Simulation summary

With PET-MAD-S 1.6 (machine-learned potential), we obtain for a neutral In-on-Cu antisite defect (In$_{\mathrm{Cu}}$) in CaCu$_4$In (space group F$\bar{4}$3m, no. 216) (24 atoms per supercell, pure elements as reference) a formation energy of 0.09 eV.

Calculations on the (110) surface of La2ScZn (space group P4mm) (5.0 Å film) with hybrid DFT (HSE06) yield a work function of 2.99 eV.

Calculations on Ti2IrSi2 (space group C2/m) with DFT-PBEsol yield an elastic Debye temperature of 455.7 K.

With DFT-PBEsol, we obtain for the (001) surface of La2Rh2Zn (space group C2/c) (7.7 Å film) a surface energy of 1.43 J/m2.